First-principles data

Sc3GaBAl3N8 [Pm, no. 6]
functional: DFT (PBEsol)
calculated band gap: 2.40 eV

BiSb3Se4Te2 [Pm, no. 6]
functional: HSE06@PBE
calculated band gap: 0.61 eV